{"compound": "CoNb4As(101) slab", "space_group": "P4/mcc", "system": "3.9 Å film", "method": "HSE06", "density of states within about 0.2 eV of the Fermi energy [states/eV per atom]": 0.459}
{"compound": "MoNbSe3Te", "space_group": "Pmn2_1", "system": "atomically thin sheet, 2 layers", "method": "r2SCAN+rVV10", "density of states within about 0.2 eV of the Fermi energy [states/eV per atom]": 0.757}
{"compound": "In4Ag2PdBa(10-10) slab", "space_group": "R-3m", "system": "6.7 Å film", "method": "r2SCAN", "density of states within about 0.2 eV of the Fermi energy [states/eV per atom]": 0.389}
{"compound": "CaMgGa3", "space_group": "I-4m2", "system": "(100) surface, 8.5 Å film", "method": "r2SCAN", "remark": "doubtful", "density of states within about 0.2 eV of the Fermi energy [states/eV per atom]": 0.356}
{"compound": "PdIrSi2", "space_group": "P2_1/m", "method": "LDA", "density of states within about 0.2 eV of the Fermi energy [states/eV per atom]": 0.232}
{"compound": "IrV2Ti2", "space_group": "I4/mmm", "method": "BLYP", "density of states within about 0.2 eV of the Fermi energy [states/eV per atom]": 1.011}
{"compound": "C40 NbSi2", "method": "r2SCAN+SOC", "density of states within about 0.2 eV of the Fermi energy [states/eV per atom]": 0.351}
{"compound": "PdNi3", "space_group": "C2/m", "system": "(010) surface, 6.4 Å film", "method": "HSE06", "remark": "doubtful: the cells may be in different spin or electronic states, so their differences needn't come from the stated change", "density of states within about 0.2 eV of the Fermi energy [states/eV per atom]": 0.160, "DOS spin polarization near E_F [%]": 33.23, "max. atomic spin moment m_s [μ_B]": 1.204}
{"compound": "V2TaSi6(001) slab", "space_group": "C222", "system": "6.4 Å film", "method": "PBEsol", "density of states within about 0.2 eV of the Fermi energy [states/eV per atom]": 0.991}
{"compound": "Au8Sn", "space_group": "I4/mmm", "system": "(110) surface, 12.5 Å film", "method": "WC", "density of states within about 0.2 eV of the Fermi energy [states/eV per atom]": 0.342}
{"compound": "Cu2MnMgS4(100) slab", "space_group": "I-42m", "system": "13.3 Å film", "method": "LDA", "density of states within about 0.2 eV of the Fermi energy [states/eV per atom]": 0.301, "DOS spin polarization near E_F [%]": 98.97, "max. atomic spin moment m_s [μ_B]": 3.940}
{"compound": "Zn4Sc3Si2(10-10) slab", "space_group": "P-62m", "system": "5.6 Å film", "method": "LDA", "density of states within about 0.2 eV of the Fermi energy [states/eV per atom]": 0.500}
{"compound": "VNbCSn(11-20) slab", "space_group": "P-6m2", "system": "6.3 Å film", "method": "PBEsol", "density of states within about 0.2 eV of the Fermi energy [states/eV per atom]": 0.832}
{"compound": "InCuGd", "space_group": "P-62m", "method": "r2SCAN", "remark": "doubtful: it relaxed to a cell whose proportions differ from the given one's by over 8%", "density of states within about 0.2 eV of the Fermi energy [states/eV per atom]": 0.490, "DOS spin polarization near E_F [%]": -12.82, "max. atomic spin moment m_s [μ_B]": 7.297}
{"compound": "Mo3Nb2Ta", "space_group": "Amm2", "method": "HSE06", "density of states within about 0.2 eV of the Fermi energy [states/eV per atom]": 0.587}
{"compound": "ScTe2(100) slab", "space_group": "Immm", "system": "11.7 Å film", "method": "PBEsol", "remark": "doubtful", "density of states within about 0.2 eV of the Fermi energy [states/eV per atom]": 0.433}
{"compound": "ZnPt4Hf2Mg(10-10) slab", "space_group": "R-3m", "system": "6.5 Å film", "method": "r2SCAN", "density of states within about 0.2 eV of the Fermi energy [states/eV per atom]": 0.450}
{"compound": "AgZrHf(100) slab", "space_group": "P4/nmm", "system": "7.7 Å film", "method": "r2SCAN+rVV10+SOC", "density of states within about 0.2 eV of the Fermi energy [states/eV per atom]": 0.817}
{"compound": "Zr2SSe2Te", "space_group": "Cm", "system": "atomically thin sheet, 2 layers", "method": "rVV10", "density of states within about 0.2 eV of the Fermi energy [states/eV per atom]": 0.127}
{"compound": "Mo3Hf2Si4(100) slab", "space_group": "P2_1/c", "system": "12.5 Å film", "method": "vdW-DF3-opt2", "density of states within about 0.2 eV of the Fermi energy [states/eV per atom]": 0.629}
{"compound": "MgY2S3", "space_group": "I4/mmm", "method": "LDA", "density of states within about 0.2 eV of the Fermi energy [states/eV per atom]": 0.276}
{"compound": "Ti2MoAl3", "space_group": "Cmmm", "system": "(100) surface, 6.1 Å film", "method": "HSE06", "density of states within about 0.2 eV of the Fermi energy [states/eV per atom]": 0.454}
{"compound": "MoSi2", "system": "(001)-oriented film, about 8 Å thick", "method": "r2SCAN", "density of states within about 0.2 eV of the Fermi energy [states/eV per atom]": 0.425}
{"compound": "Co3IrTe8", "space_group": "C2/m", "system": "atomically thin sheet, 2 layers", "method": "r2SCAN+rVV10", "density of states within about 0.2 eV of the Fermi energy [states/eV per atom]": 0.461}